With r2SCAN with HSE06 band edges, we obtain for Ni on Ga's site in GaAlP2 (space group P-4m2) a zero-phonon line energy E_ZPL for capture of an electron by the defect with charge 0 of 1.33 eV, a relaxation energy E_rel (electron capture, initial charge 0) of 0.28 eV, an average phonon energy for electron capture in charge state 0 of 29 meV, a lower bound on the HR factor for electron capture at charge 0 of 9.8, a classical activation energy for non-radiative electron capture by a centre of charge 0 of 0.96 eV and a free-to-bound emission peak (radiative electron capture, initial q = 0) of 1.04 eV.

Calculations on the (010) surface of Bi2Fe2Ga2O9 (space group Pbam) (ending in Bi over 2 O and Ga) with r2SCAN+U yield a local magnetic moment of the topmost Fe atoms of 3.93 μB.

With r2SCAN meta-GGA, we obtain for the (20-1) surface of Ba2InIrO6 (space group C2/m) (ending in Ba over O) a vacuum work function of 3.39 eV.

Calculations on a vacant Sb site in SnBiSbO6 (space group P-31c, #163) (in the growth limit that most favours this defect) with r2SCAN with HSE06 band edges yield a formation energy with the Fermi level at midgap of 5.25 eV.